r2SCAN predicts that MgPdCm2O6 [P21/c, No. 14] has an electron density-of-states effective mass of 4.4 m0, an effective conduction band density of states (300 K) of 2.3e+20 per cm³, a splitting between the lowest CB and the next like-spin CB of 0.00 eV, a hole effective mass of 11 m0, a hole DOS mass m_dh of 16 m0 and a N_v at 300 K of 1.7e+21 per cm³.

r2SCAN+rVV10 predicts that C14H22CoN4O12 [P-1] has an electron density-of-states effective mass of 15 m0, an effective conduction band density of states (300 K) of 1.4e+21 per cm³, a splitting between the lowest CB and the next like-spin CB of 0.06 eV, an energy of the opposite-spin conduction band minimum above the CBM of 0.07 eV, a hole DOS mass m_dh of 13 m0 and a N_v at 300 K of 1.2e+21 per cm³.